Calculations on Sr2Sb2O2S3 (space group C2/m, No. 12) with r2SCAN meta-GGA yield a density ρ of 4.58 g cm⁻³, a formation energy ΔEcp relative to the most competing phases of 14 meV per atom and an E_coh of 4.29 eV/atom.
With r²SCAN+U, we obtain for MgMn(HF2)2F2 (space group P21/c, No. 14) a density ρ of 2.75 g cm⁻³ and a formation energy ΔEcp relative to the most competing phases of 57 meV per atom.
Calculations on the silver zinc iron oxide Ag5Zn2Fe3O10 (space group C2/m, No. 12) (substrate: MgO(111)) with r2SCAN meta-GGA yield an epitaxial strain on MgO(111) (best simple match) of 15.3 % and a minimum matching area on MgO(111) within 2% lattice mismatch of 38 Å².
With HSE06 hybrid DFT, we obtain for the lanthanum aluminum fluoride LaAlF6 (space group R-3m, No. 166) a magnetic moment per atom of 0.00 Bohr magnetons per atom.
With HSE06 hybrid DFT, we obtain for Ba2OIBr (space group Ima2, No. 46) a calculated energy gap of 4.20 eV.
Calculations on the erbium scandium iridium silicide ErScIr4Si4 (space group Pmma, No. 51) with GGA-PBE yield a density ρ of 11.09 g cm⁻³, a formation energy ΔEcp relative to the most competing phases of 25 meV per atom and a DOS at the Fermi level of 0.48 per eV per atom.
With r2SCAN meta-GGA, we obtain for the chromium ruthenium oxide CrRuO4 (space group I41md, No. 109) a magnetic moment per atom of 0.37 Bohr magnetons per atom.
With r²SCAN linear response, Monte Carlo, we obtain for the cesium iron sulfide CsFeS2 (space group I-42d, No. 122) a Néel point calculated by the linear-response method of 1041 K.
With r2SCAN meta-GGA, we obtain for the potassium ruthenium selenide KRuSe2 (space group C2/c, No. 15) a magnetic moment per atom of 0.00 Bohr magnetons per atom.
Calculations on the yttrium vanadium molybdenum oxide Y2VMoO7 (space group Imma, No. 74) with r²SCAN+U yield a volume of 11.9 Å^3/atom.
Calculations on the sodium titanium hydride NaTiH4 (space group P-6, No. 174) with r2SCAN meta-GGA yield a magnetic moment per atom of 0.17 Bohr magnetons per atom.
Calculations on the Rb-Pt-Hg-Bi compound RbPt3Hg4Bi (space group P6/mmm, No. 191) with r2SCAN meta-GGA yield a B0 of 77 GPa.